According to PBEsol on rescaled r²SCAN geometries, cubic RuAl [#221] (remark: not checked against measurements) has an area-normalized bulk ballistic conductance G_bal/A along [1-10] at room temperature of 1.37 ×10¹⁵ S/m².